CrAsO₄ (#8) | r2SCAN+U | theoretical density 5.51 g cm⁻³